DFT results

Q: What does HSE06 give for the C–La complex (C_O–La_Zr) in ordered Hf0.5Zr0.5O2 [Pc, no. 7] (alloy with ordered site occupancies, energetically preferred defect structure taken separately for each charge) (remark: the supercell may bias an open shell's anisotropy; a charge isn't stable at this strain; not checked against measurements)?
A: The ΔE_form (+2% biaxial strain, (001) plane, q = 0) is -448 meV and the change in defect formation energy at +1% strain under uniaxial stress along [100], charge state 0 is -95 meV.